[HSE06] CsBiNb2O7 (space group Pmc21), N substituting for O (site 4 of 4), 1 in 28: calculated energy separation between the highest filled and lowest empty states = 1.922 eV, net magnetic moment of the simulation cell (spin only) = 1 μB, maximum atom-resolved spin moment = 0.673 μB
[HSE06] tetragonal FeNi5 (space group #123), (110) face, 10.4 Å slab (remark: doubtful: the run may have ended in a false, metastable or unconverged electronic or spin state): work function = 4.30 eV
[HSE06] orthorhombic K3NbSe2Te2 (space group #42): average volume per atom = 37.1 Å3/atom
[r2SCAN] chalcopyrite cadmium germanium arsenide, Al_Ge, site fraction 1/10: substitution energy = -0.52 eV
[MACE-MPA-0 (machine-learned potential)] monoclinic Cu2ZnGa2S5 (space group #8): average volume per atom = 19.5 Å3/atom
[MVS] Bi4Sb2SeTe8, Cd_Sb in a sheet, site fraction 1/4 (remark: doubtful): work function = 5.50 eV
[LDA] cubic TiNbWAl (space group #216), W_Nb^{0}, 32-atom supercell, referenced to the pure elements (remark: doubtful: it includes the strain energy of another functional's geometry): formation energy = 0.48 eV
[AM05] tetragonal La2CoPdC (space group #123), Ag_Pd, site fraction 1/6 (remark: doubtful: it includes the strain energy of another functional's geometry): substitution energy = 0.80 eV
[HSE06] monoclinic TlAuSe (space group #12), As_Se, site fraction 1/12 (remark: doubtful: the average over energy may be far from the value at the Fermi level itself, and can even change the other way): N(E) within ~0.4 eV of EF = 0.104 states/eV per atom
[EV93] MAX-phase Zr2GaC: N(E) within ~0.2 eV of EF = 0.341 states/eV per atom
[r2SCAN] orthorhombic LiY (space group #65) (remark: doubtful: the cell and its end members may not have kept one structure): mixing enthalpy (reference states: Li and Y, both in space group P63/mmc) = 134.8 meV per atom
[r2SCAN] trigonal Co2GaGe2 (space group #164), (0001) face, 14.1 Å slab: nearest-neighbor distance averaged over all atoms = 2.381 angstrom, film thickness measured between the outermost atomic centers = 12.71 angstrom, separation of the closest pair of atoms = 2.335 angstrom